Simulation summary

harmonic transition-state theory on optB88-vdW//rev-vdW-DF2 predicts that the reaction CH3NH* → CH3N* + H* on Mo(111) (remark: the same calculation in rev-vdW-DF2 missed its lab check on barriers) has a decadic logarithm of the forward rate coefficient in s⁻¹ at 200 °C of 4.4, a decadic logarithm of the forward rate coefficient in s⁻¹ at 300 °C of 6.0, a decadic logarithm of the forward rate coefficient in s⁻¹ at 400 °C of 7.2 and a log10 of the reverse rate coefficient in s⁻¹ per surface site at 300 °C, for unit coverages of the reacting species of 2.3. harmonic transition-state theory on rev-vdW-DF2 gives loss of one H atom from adsorbed AlH(CH3)2 to the surface, forming Al(CH3)2* and H*, on Al-terminated RuAl(100) (remark: this method missed its lab check on barriers) a decadic logarithm of the forward rate coefficient in s⁻¹ at 200 °C of 2.9, a decadic logarithm of the forward rate coefficient in s⁻¹ at 300 °C of 4.8, a decadic logarithm of the forward rate coefficient in s⁻¹ at 400 °C of 6.2, a log10 of the reverse rate coefficient in s⁻¹ per surface site at 300 °C, for unit coverages of the reacting species of 11.3 and a log₁₀ of the surface reaction probability per collision from the gas phase at 300 °C of 0.0. harmonic transition-state theory on r2SCAN+rVV10//rev-vdW-DF2 predicts that the reaction CH2CHC(O)CHC* + O* → CHCHC(O)CHC* + OH* on Ru(0001) (remark: the same calculation in rev-vdW-DF2 missed its lab check on barriers) has a lg(k_f/s⁻¹) at 200 °C, site-normalised, unit coverages of -5.1, a lg(k_f/s⁻¹) at 300 °C, site-normalised, unit coverages of -1.9, a lg(k_f/s⁻¹) at 400 °C, site-normalised, unit coverages of 0.3 and a log10 of the reverse rate coefficient in s⁻¹ per surface site at 300 °C, for unit coverages of the reacting species of 2.1. harmonic transition-state theory on r2SCAN+rVV10//rev-vdW-DF2 predicts that CH3CCH* → CH2CCH* + H* on Cu(111) (remark: the same calculation in rev-vdW-DF2 missed its lab check on barriers) has a decadic logarithm of the forward rate coefficient in s⁻¹ at 200 °C of -0.2, a decadic logarithm of the forward rate coefficient in s⁻¹ at 300 °C of 2.1, a decadic logarithm of the forward rate coefficient in s⁻¹ at 400 °C of 3.7, a log10 of the reverse rate coefficient in s⁻¹ per surface site at 300 °C, for unit coverages of the reacting species of 6.6 and a log₁₀ of the surface reaction probability per collision from the gas phase at 300 °C of -0.1. harmonic transition-state theory on r2SCAN+rVV10//rev-vdW-DF2 gives Al(C2H5)F(ads) → AlF(ads) + C2H5(ads) on Al3Ti(110) with Al termination (remark: the same calculation in rev-vdW-DF2 missed its lab check on barriers) a decadic logarithm of the forward rate coefficient in s⁻¹ at 200 °C of 6.4, a decadic logarithm of the forward rate coefficient in s⁻¹ at 300 °C of 7.8, a decadic logarithm of the forward rate coefficient in s⁻¹ at 400 °C of 8.8 and a log10 of the reverse rate coefficient in s⁻¹ per surface site at 300 °C, for unit coverages of the reacting species of 13.1. harmonic transition-state theory on optB88-vdW//rev-vdW-DF2 predicts that the bond-breaking step NH3* → NH2* + hydrogen adatom on rhodium (111) with a preadsorbed NH density of 7.9 nm⁻² (simulation cell of 1.01 nm² in the surface plane) (remark: the same calculation in rev-vdW-DF2 missed its lab check on clean surfaces' barriers; the layer rearranges into a higher form than its reference, and a lower one may exist) has a decadic logarithm of the forward rate coefficient in s⁻¹ at 200 °C of -1.1, a decadic logarithm of the forward rate coefficient in s⁻¹ at 300 °C of 1.0, a decadic logarithm of the forward rate coefficient in s⁻¹ at 400 °C of 2.5, a log10 of the reverse rate coefficient in s⁻¹ per surface site at 300 °C, for unit coverages of the reacting species of 10.9 and a log10 of the reactive uptake coefficient at 300 °C, excluding site blocking by the layer of -10.3. harmonic transition-state theory on optB88-vdW//rev-vdW-DF2 predicts that NH(a) → H(a) + N(a) on the Ir(111) surface with a preadsorbed NH layer of areal density 7.8 nm⁻² (simulation cell of 1.03 nm² in the surface plane) (remark: the same calculation in rev-vdW-DF2 missed its lab check on clean surfaces' barriers) has a decadic logarithm of the forward rate coefficient in s⁻¹ at 200 °C of 4.1, a decadic logarithm of the forward rate coefficient in s⁻¹ at 300 °C of 5.8, a decadic logarithm of the forward rate coefficient in s⁻¹ at 400 °C of 6.9 and a log10 of the reverse rate coefficient in s⁻¹ per surface site at 300 °C, for unit coverages of the reacting species of 3.4. harmonic transition-state theory on optB88-vdW//rev-vdW-DF2 gives the elementary step CH3CH(CH3)OH* → CH3CH(CH3)O* + H* over the silicon-terminated (021) facet of C49-phase TiSi2 (axis convention a < c < b) (remark: the same calculation in rev-vdW-DF2 missed its lab check on barriers) a decadic logarithm of the forward rate coefficient in s⁻¹ at 200 °C of 9.7, a decadic logarithm of the forward rate coefficient in s⁻¹ at 300 °C of 10.2, a decadic logarithm of the forward rate coefficient in s⁻¹ at 400 °C of 10.5, a log10 of the reverse rate coefficient in s⁻¹ per surface site at 300 °C, for unit coverages of the reacting species of -3.1 and a log₁₀ of the surface reaction probability per collision from the gas phase at 300 °C of -0.8. harmonic transition-state theory on rev-vdW-DF2 predicts that Co(CH3)Cl(ads) → CoCl(ads) + CH3(ads) on Co(0001) (remark: this method missed its lab check on barriers) has a decadic logarithm of the forward rate coefficient in s⁻¹ at 200 °C of 8.3, a decadic logarithm of the forward rate coefficient in s⁻¹ at 300 °C of 9.1, a decadic logarithm of the forward rate coefficient in s⁻¹ at 400 °C of 9.7 and a log10 of the reverse rate coefficient in s⁻¹ per surface site at 300 °C, for unit coverages of the reacting species of 8.9. harmonic transition-state theory on RPBE//rev-vdW-DF2 predicts that the dissociation of adsorbed CH3N(CH3)CHCH(CH3)O into adsorbed CH3CHCHN(CH3)CH3 and O on the Ni/Si-terminated NiSi(111) surface has a decadic logarithm of the forward rate coefficient in s⁻¹ at 200 °C of 2.9, a decadic logarithm of the forward rate coefficient in s⁻¹ at 300 °C of 4.8, a decadic logarithm of the forward rate coefficient in s⁻¹ at 400 °C of 6.1 and a log10 of the reverse rate coefficient in s⁻¹ per surface site at 300 °C, for unit coverages of the reacting species of -3.8. harmonic transition-state theory on r2SCAN+rVV10//rev-vdW-DF2 gives the reaction W((CH3)3CN)2* + O* → W(CH3C(CH2)(CH3)N)((CH3)3CN)* + OH* on W(110) (remark: the same calculation in rev-vdW-DF2 missed its lab check on barriers) a lg(k_f/s⁻¹) at 200 °C, site-normalised, unit coverages of -1.7, a lg(k_f/s⁻¹) at 300 °C, site-normalised, unit coverages of 0.6 and a lg(k_f/s⁻¹) at 400 °C, site-normalised, unit coverages of 2.2. harmonic transition-state theory on rev-vdW-DF2 gives Al(CH2CHCH2)(CH3)(a) → Al(CH3)(a) + CH2CHCH2(a), IrAl(110), Al/Ir termination (remark: this method missed its lab check on barriers) a decadic logarithm of the forward rate coefficient in s⁻¹ at 200 °C of 10.3, a decadic logarithm of the forward rate coefficient in s⁻¹ at 300 °C of 10.7, a decadic logarithm of the forward rate coefficient in s⁻¹ at 400 °C of 11.0 and a log10 of the reverse rate coefficient in s⁻¹ per surface site at 300 °C, for unit coverages of the reacting species of 5.2.